At the r²SCAN+rVV10 level, Nb2SbSe2 (P2_1/m, #11) shows a calculated density of 7.18 g/cm³, an atomisation energy per atom of 5.12 eV/atom and an electronic DOS g(EF) of 0.367 per eV per atom. At the DFT-r2SCAN level, Ag3VO4 (I-42m, #121) shows a calculated density of 5.99 g/cm³ and an energy above the convex hull of competing phases of 38 meV per atom. According to r²SCAN0, Ba26YO26N (Fm-3m, #225) has a calculated density of 6.05 g/cm³. According to r²SCAN+U, La2NiGeO6 (P2_1/c, #14) has a calculated density of 7.11 g/cm³ and an energy above the convex hull of competing phases of -4 meV per atom. According to rev-vdW-DF2, BOBr (Pnma) has a calculated density of 2.96 g/cm³. At the DFT-r2SCAN level, RbLaIr4Ge2Si2 (P4/mmm, #123) shows a calculated density of 9.67 g/cm³, an atomisation energy per atom of 5.77 eV/atom and an electronic DOS g(EF) of 0.375 per eV per atom. According to r²SCAN+U, Ba8Cu3(HAsO4)(AsO4)6(SO4) (P1, #1) has a calculated density of 4.37 g/cm³ and an energy above the convex hull of competing phases of 33 meV per atom. According to HSEsol, Cu16Zn8Sn8PTe7Se23Br (Cm, #8) has a calculated density of 5.76 g/cm³ and an energy above the convex hull of competing phases of 35 meV per atom.